Task: estimate the BLYP result for Pb3ZnS3Te [R3m] (remark: doubtful: it relaxed to a cell whose proportions differ from the given one's by over 8%).
Answer: shear modulus (Hill average) 5.53 GPa, Young's modulus (Hill average) 14.99 GPa, elastic constant C11 44.40 GPa, elastic constant C12 34.90 GPa and elastic constant C13 11.05 GPa

Q: What does optPBE-vdW give for CaPb2SnTe4 [P2/m] (uniaxial strain ε = -1.2% along [001])?
A: The calculated band gap is 0.73 eV.